cubic TaC(100)/orthorhombic Sb2S3(100) / r2SCAN+rVV10 / smallest cross-interface atomic separation 2.53 Å / interfacial dipole -0.620 eV
Pbam Bi2Al4O9(010) on Pnma Sb2S3(100) / r2SCAN+rVV10 with HSE06 band edges / VBO (Bi2Al4O9 relative to Sb2S3) -1.46 eV / CBO (Bi2Al4O9 relative to Sb2S3) 0.618 eV